According to transition-state theory with Eckart tunneling on PW6B95-D3(BJ)//ωB97X-D3(BJ), the gas-phase ligand exchange NbF5 + AlH3 → NbHF4 + AlH2F (remark: not checked against measurements; in ωB97M-V at 300 °C it's limited by collisions, so only an upper bound; overstated, as the saddle lies below the reactants) has a log10 rate constant (cm3 molecule-1 s-1, 100 °C, high-P limit) of -9.4, a log10 rate constant (cm3 molecule-1 s-1, 200 °C, high-P limit) of -9.3, a log10 rate constant (cm3 molecule-1 s-1, 300 °C, high-P limit) of -9.3 and a log10 rate constant (cm3 molecule-1 s-1, 400 °C, high-P limit) of -9.2.
According to r2SCAN on HSE06 geometries, Cu on Hf's site in HfZrO4 (Pc) (polar orthorhombic phase, Hf and Zr in alternate (001) planes, charge +2, spin 3/2, about C1 symmetry, nucleus: O with 1 Zr at 2.22 Å, 1 Hf at 2.25 Å and 1 O at 2.50 Å, with the most spin) (remark: a lower, rearranged state exists; in a test radical the isotropic part was over 25% off the all-electron value) has an isotropic ¹⁷O HFCC of -35.2 MHz and an anisotropic ¹⁷O hyperfine coupling constant b (A∥ = a + 2b) of -41.3 MHz.
According to ωB97M-V/SMD//B3LYP-D4, Si-O cleavage by aqueous acetic acid in a Si(OSiH3)2(OH)-OSiH3 cluster representing SiO2 (3 additional explicit water molecules, 1 M etchant, associative mechanism) (remark: this method missed its lab check) has an electronic part (gas phase) of the Gibbs activation barrier at 25 °C of -9.0 kJ mol⁻¹, a ΔΔG‡_solv (continuum model, 25 °C) of 3.8 kJ mol⁻¹, a zero-point component ΔE_ZPE of the Gibbs activation energy at 25 °C of 16.9 kJ mol⁻¹, a finite-temperature enthalpy correction to the Gibbs free energy barrier (without ZPVE) at 25 °C of -6.9 kJ mol⁻¹ and an entropy correction (-TΔS) to the Gibbs activation energy at 25 °C of 74.3 kJ mol⁻¹.
According to rev-vdW-DF2, an adlayer of atomic I on Mo/N-terminated β-Mo2N(001) (1.08 nm² cell) has a Φ at 0.9 adsorbates per nm² of 4.17 eV, a mean Bader charge per adsorbate at 0.9 per nm² of -0.41 e, a Φ at 1.9 adsorbates per nm² of 4.15 eV, a mean Bader charge per adsorbate at 1.9 per nm² of -0.41 e, a Φ at 2.8 adsorbates per nm² of 4.11 eV and a mean Bader charge per adsorbate at 2.8 per nm² of -0.41 e.
At the r²SCAN level, a Ga atom (bonded to 4 O at 1.84 to 1.91 Å) in amorphous In-Ga-Zn oxide (In:Ga:Zn = 3:1:2) (defect-free, quenched sample 2) (remark: such values missed their lab check; a learned potential made the glass) shows a nuclear quadrupole coupling constant C_Q of ⁷¹Ga of 28.4 MHz and an asymmetry parameter of the nuclear quadrupole interaction of 0.57.
At the transition-state theory on optB88-vdW//r2SCAN+rVV10 (no better than guessing on published processes) level, the initial uptake of Si2Cl6 after the inhibitor (dimethylamino)trimethylsilane (100 Pa; a full layer wherever it stays) on Si(100)-(2×1), with one H on each dimer atom versus methylated amorphous SiO2 (a model of SiOCH), with 2.8 Si-CH3 and 1.4 OH per nm² (precursor at 10 Pa) (remark: r2SCAN+rVV10 missed its lab check on sticking probabilities; first steps on ideal surfaces, not a film's selectivity; one patch of a glass that a learned potential made; the limits are for a further step that takes 1 s or no time; the slab may have a lower form; this approach missed its lab check on selectivity; uptake on SiOCH may be too low) shows a lower-bound log10 uptake selectivity (rate on H-terminated Si over rate on SiOCH) at 250 °C of -3.3, a lower-bound log10 uptake selectivity (rate on H-terminated Si over rate on SiOCH) at 400 °C of -2.3, a lower-bound log10 uptake selectivity (rate on H-terminated Si over rate on SiOCH) at 550 °C of -1.7, an upper limit of log10 selectivity (ratio of uptake rates) for H-terminated Si over SiOCH at 250 °C of 0.0, an upper limit of log10 selectivity (ratio of uptake rates) for H-terminated Si over SiOCH at 400 °C of 0.2 and an upper limit of log10 selectivity (ratio of uptake rates) for H-terminated Si over SiOCH at 550 °C of 0.4.
According to HSE06, substitutional lanthanum on the hafnium site adjacent to the oxygen vacancy in monoclinic HfO2 (P21/c) (oxygen site having 3 hafnium neighbours, mean distance 2.08 Å, excess of spin-up over spin-down worth 0 μB at charge -1 and 1 μB at charge -2) (remark: such barriers missed their lab check, and real ones can be far lower) has a classical activation energy for electron capture at charge -1, from the CC diagram of 0.10 eV.
At the r²SCAN level, rhombohedral Au7 Cs4 Sn2 (R-3m) (r2SCAN-optimized geometry) shows an a-axis ρ₀λ figure of merit in the constant-mean-free-path approximation of 65.3 ×10⁻¹⁶ Ω m², a resistivity–mean free path product for transport along c, constant-λ approximation of 34.2 ×10⁻¹⁶ Ω m² and a ratio λ/⟨σ⟩ of mean free path to direction-averaged conductivity (constant λ) of 50.1 ×10⁻¹⁶ Ω m².
According to DD-RSH-CAM, Gd on Si's site in GeSi3 (P-4m2) (an ordered alloy, on the 2g site with 2 Si + 2 Ge neighbours at a mean 2.38 Å) (remark: this method missed its lab check) has a highest stable charge state of 1 e and a lowest stable net charge of -1 e.
At the transition-state theory with Eckart tunneling on PBE0-D3(BJ)//ωB97X-D3(BJ) level, the protonolysis channel of the gas-phase TaF5 + (CH3)3CNH2 reaction leading to Ta((CH3)3CNH)F4 + HF (remark: the same calculation in ωB97M-V missed its lab check on rates; the pair may be trapped as a complex) shows a log10 rate constant (cm3 molecule-1 s-1, 100 °C, high-P limit) of -20.4, a log10 rate constant (cm3 molecule-1 s-1, 200 °C, high-P limit) of -19.1, a log10 rate constant (cm3 molecule-1 s-1, 300 °C, high-P limit) of -18.2 and a log10 rate constant (cm3 molecule-1 s-1, 400 °C, high-P limit) of -17.5.
According to HSE06 on r2SCAN+rVV10 geometries, tetragonal P42/nmc ZrO2 with Y substituting 6.25% of the cation sites and charge-compensating vacancies on 1.56% of the O sites (epitaxially strained to the (111) plane of the polar phase at +2% biaxial strain, in its own lowest-energy orientation, single Zr30Y2O63 SQS) (remark: the same calculation in r2SCAN+rVV10 missed its lab check; the tetragonal cell is distorted, and is tetragonal only on average) has an energy relative to the polar orthorhombic Pca2_1 film of -7.5 meV per formula unit.
At the rev-vdW-DF2 level, a bilayer of WSSe (S-W-Se from the bottom) in AbA BcB stacking (stacking sequence read from the bottom up, capital letters denote anions) (remark: not checked against measurements; sensitive to the choice of valence shells) shows a d_int (distance between the layers' facing atomic planes) of 3.090 angstrom.
At the TASK on r2SCAN geometries level, InGaZnO4 in the R3m structure with 6.25% H occupancy of the O positions (dopant density 3.1×10²¹ cm⁻³) (crystal with Ga and Zn in separate layers, periodic array of neutral dopants, site beside 1 Ga and 3 Zn, at the undoped r2SCAN lattice, no spin-orbit coupling) (remark: not checked against measurements) shows a host-core-aligned shift of the valence band maximum (VBM) with doping of -0.322 eV, a remaining spectral weight at the top of the valence band of 58 %, a H contribution to the valence band maximum of 0.0 %, a dopant-induced CB edge shift (host-core reference) of 0.185 eV, a spectral weight PKm(k) of the conduction band edge state of 87 % and an atom-projected weight of H at the conduction band edge EC of 3.5 %.
According to LAK on r2SCAN geometries, an In atom (bonded to 5 O; 3.35 Å from the defect) at an O vacancy holding one H (charge -1; as H on metal; the missing O was bonded to 1 In and 3 Ga; nearest metals Ga at 1.5 Å, Ga at 2.1 Å, Ga at 2.1 Å, In at 2.3 Å and In at 3.5 Å) in amorphous In-Ga-O with In:Ga = 1:5 (remark: such values missed their lab check, which had only other elements; a learned potential made the glass; metals trap two of the electrons, and in HSE06 such forms are almost never as stable as charge +1) has a C_Q (e²qQ/h) of ¹¹⁵In of 263 MHz.
At the HISS level, interstitial hydrogen in amorphous indium gallium zinc oxide (In:Ga:Zn = 1:1:4) (independent structural model 2 with 156 atoms) (remark: a learned potential made the glass; not checked against measurements) shows a level depth EC − ε(+1/-1) with each charge at its own most stable site (charge -1 limited to the hydride form) of -0.68 eV and a +1/-1 transition level depth below the conduction band edge, from the global-minimum site of each charge state of -0.58 eV.
According to HSE06, regular network O atom close to the interface of amorphous Al2O3 on amorphous InGa3Zn2O8 (2.8 Å into the amorphous InGa3Zn2O8 from interface 2, total charge +1, reaction: O-H → H on another O, sought towards the channel's middle) (remark: one path at one site in one model; the products have a lower arrangement; not checked against measurements) has an ETS − EFS of 0.25 eV and a reaction energy, ΔE of 0.12 eV.
At the PBE0-D3(BJ) level, the gas-phase reaction SiCl(NMe2)3 → SiCl(NMe2)2 + NMe2 shows a Si-N bond length to the leaving ligand in the reactant of 1.703 angstrom, a total Mayer-Wiberg bond order to the leaving ligand of 0.84, a reciprocal of the compliance constant of the bond that breaks of 432 N/m, a q_Bader(LG), reactant (LG = leaving group) of -0.77 e and a ΔE_elec for dissociation into unrelaxed fragments of 410 kJ mol⁻¹.
According to transition-state theory on rev-vdW-DF2//r2SCAN+rVV10, (cyclopentadienyl)tris(dimethylamido)hafnium adsorbed on a full inhibitor layer of acetylacetone (enol) (bound by Hacac → C5H7O2* + ½ H2; 2.5 per nm²), less one molecule per cell, on clean Ru(0001) (1.57 nm² supercell, gas pressure 10 Pa) (remark: not checked against measurements; with estimated vibrations) has a log10 θeq of the intact molecule at 250 °C, neglecting reactions of -7.1.
According to r2SCAN ΔSCF on r2SCAN+rVV10 geometries, a Cl atom (bonded to Hf; accepting an H bond from O; Cl-Hf 2.50 Å) of intact adsorbed HfCl4 on amorphous Al2O3 bearing 7.2 OH groups per square nanometer (at a coverage of 0.90/nm²) (remark: not checked against measurements; one small patch, and a learned potential made the glass; the surface is metastable, as it has a lower form; a bond of the surface opens) has a ΔEB(Cl 2p3/2) relative to Hf-bonded Cl in HfCl4 gas of -2.67 eV, an initial-state term of ΔEB(Cl 2p3/2) relative to Cl attached to Hf in HfCl4 gas of -1.69 eV and a final-state relaxation contribution to the Cl 2p3/2 chemical shift from chlorine bonded to hafnium in the free HfCl4 molecule of -0.98 eV.
According to harmonic transition-state theory on rev-vdW-DF2, AlF3* → AlF2* + F* on Rh(211) (remark: this method missed its lab check on barriers) has a log10(kf/s⁻¹) at 200 °C of 5.5, a log10(kf/s⁻¹) at 300 °C of 6.8, a log10(kf/s⁻¹) at 400 °C of 7.7, a log₁₀(k_−1/s⁻¹), reverse step, per site with θ = 1 for each reacting adsorbate, T = 300 °C of 10.8 and a common logarithm of the reaction probability per molecule striking the surface from the gas at 300 °C of 0.0.
According to r2SCAN+rVV10, the reaction 1/2 H2(g) → H(surface) on H-covered Al(111) at a coverage of 29.0 H atoms/nm², starting from the clean surface (A = 0.83 nm² per surface cell) (remark: this method missed its lab check; a rebuilt layer, which a real surface needn't reach) has an avg. reaction energy, zero to current coverage of 0.04 eV and an average ΔE of reaction over the coverage range from 21.8 per nm² to the present coverage of 0.02 eV.
At the LDA level, Ruddlesden-Popper Sr2TiO4 ((001) film at -1% biaxial strain, space group I4/mmm, the ideal Ruddlesden-Popper cell's axes a ≤ b) (remark: the same calculation in r2SCAN+rVV10 missed its lab check; r2SCAN+rVV10 missed a lab check of how strain shifts anatase's soft mode) shows a frequency of the a-polarised soft phonon of 160 1/cm, a soft-mode frequency along the b axis of 160 1/cm, a c-axis soft-mode frequency of 223 1/cm, a soft-mode fraction of the ionic dielectric constant along a of 0.54, a fractional soft-mode contribution to ε_ion along b of 0.54 and a ratio of the soft-mode dielectric strength to the ionic permittivity along c of 0.32.
At the r2SCAN-D4//ωB97X-D3(BJ) level, dissociative ionization of gaseous Ge(OH) by electron impact yielding Ge⁺ + OH + 2 e⁻ (remark: not checked against measurements) shows a reaction threshold energy from thermochemistry at 0 K of 12.18 eV.
At the B2GP-PLYP-D3(BJ)//ωB97X-D3(BJ) level, the gas-phase dissociative electron attachment e⁻ + GaBr3(NHMe2) → GaBr3⁻ + HNMe2 (remark: not checked against measurements) shows a reaction threshold energy from thermochemistry at 0 K of -0.36 eV.
According to ωB97M-V//ωB97X-D3(BJ), the gas-phase ion-pair formation e⁻ + ZnEt(SMe) → Zn(SMe)⁻ + C2H5⁺ + e⁻ (remark: not checked against measurements) has a reaction threshold energy from thermochemistry at 0 K of 9.16 eV.
According to LAK on r2SCAN geometries, an O atom (bonded to 1 In, 1 Ga and 1 Zn at 1.86 to 2.08 Å) in reduced-density amorphous InGaZnO4 (ρ = 4.75 g cm⁻³) (quenched sample no. 8, free of defects) (remark: such values missed their lab check; a learned potential made the glass) has a ¹⁷O QCC (C_Q) of 5.58 MHz.
According to HISS, substitutional manganese on the lanthanum site in hexagonal La2O3 (spin state with total moment 4 μB for defect charge 0 and 5 μB for defect charge -1) (remark: a lower electronic state was found; such values missed their lab check) has a lattice relaxation energy in charge state 0, starting from the relaxed structure of charge state -1 of 2.04 eV and a lattice relaxation energy in charge state -1, starting from the relaxed structure of charge state 0 of 2.73 eV.
At the B3LYP-D4/C-PCM level, the first intermediate in the aqueous oxidation of the Si-As bond of Si(OH)3-AsH2 (a cluster model of arsenic-doped silicon) by H2O2 (3 further explicit waters, etchant at 1 mol/L, multistep oxidation; at this point: adduct) shows a Si–As distance to the leaving group of 2.418 angstrom.
According to r2SCAN+rVV10, the etch step CF4(g) → CF2 (on 1 O) + 2 F (each on 1 Ti) (CF4 breaking its C-F bond) on adsorbate-free, TiO2-terminated (001) slab of tetragonal SrTiO3 (A = 1.21 nm² per surface cell) has a TS Bader partial charge on the reacting Ti atom of 2.32 e, a TS Bader partial charge on the reacting O atom of -1.15 e, a TS Bader partial charge on the reacting C atom of 2.21 e and a TS Bader partial charge on the reacting F atom of -0.58 e.
According to r²SCAN, a Zn atom (neighbours O at 2.05, 2.09, 2.10, 2.18 and 2.20 Å; nearest metal Zn at 3.00 Å) in amorphous oxide with a metal composition of In:Ga:Zn = 2:1:2 (quenched sample no. 2, free of defects) (remark: not checked against measurements; a learned potential made the glass) has a Zn 1s binding energy shift without final-state effects, relative to the Zn average in the defect-free film of 0.31 eV.
According to ωB97M-V//r2SCAN+rVV10, the ligand transfer F* + SiCl4 → Cl* + SiFCl3, which hands Cl to a top Ga atom (originally bonded to 3 F and 2 O; already with 2 Cl in place of as many F) on fluorine-passivated β-Ga2O3(010) with 11.6 fluorine atoms per nm² (A = 1.37 nm² per surface cell) (remark: r2SCAN+rVV10 missed its lab check on barriers; other bonds change too; the surface is metastable, as it has a lower form) has a reverse activation energy from the adsorbed products of 2.35 eV.
At the rev-vdW-DF2 level, subsurface B interstitial at the Al-terminated Al3Ta(110) surface (1.4 B/nm², most stable site at depth ≤ 2.15 Å) shows a lowest of the three B normal-mode frequencies in a rigid host of 548 1/cm, a middle of the three vibrational frequencies of B (host atoms fixed) of 609 1/cm and a B vibrational frequency (highest of three modes, frozen lattice) of 770 1/cm.